formula  symmetry  case  theory  volume [Å³ per atom]
CsRbZn2Bi2  P4mm  -  GGA-PBEsol  34
MgZn3Zr4Rh4  I4mm  -  PET-OMat-S (machine-learned potential)  17
ZnBe4S2Se3  Imm2  -  rVV10  18
Ga3BN4  P-43m  -  r2SCAN meta-GGA  10
gamma′-trinickel aluminide  -  -  OFR2  11
NiC2N2SeS  Cm  -  r2SCAN+rVV10  16
Sc3Rh2Zn  P4/mmm  -  MACE-MPA-0 (machine-learned potential)  17
Cs2NaTaTe2Se2  C2  -  TM  37
Rb2SeCl4I2  I4/mmm  -  PET-OMat-S+D3(BJ) (machine-learned potential)  33
TaMoVCrC2  P4mm  -1% strain applied along the [110] axis  PET-OMat-S (machine-learned potential)  12
SrHgF4  P4/mmm  -  DFT-LDA  14
ordered MgS0.5Te0.5  R3m  -  PBEsol+D3  27